First-principles data

orthorhombic HfZr₂NbO₈ (Pmm2), under biaxial strain of +1.2% in the (001) plane
functional: DFT-PBE
remark: doubtful: the average over energy may be far from the value at the Fermi level itself, and can even change the other way
N(E) within ~0.4 eV of EF: 0.255 states/eV per atom

tetragonal PbTiO₃
functional: PBE0
calculated band-gap energy: 3.97 eV